{"formula": "NaMg2As2 (sodium magnesium arsenide)", "sg": "R-3m", "xc": "optB88-vdW", "near-Fermi-level density of states (DOS, window half-width ≈ 0.2 eV) [states/eV per atom]": 0.324}